DFT results

1. ScPt5Pd2 (space group I4/mmm, tetragonal), neutral vacant Sc site, 32 atoms/cell: DFT-PBEsol (remark: doubtful: it relaxed to a cell whose proportions differ from the given one's by over 8%) electronic DOS in a window of about ±0.4 eV centered on the Fermi energy 0.986 states/eV per atom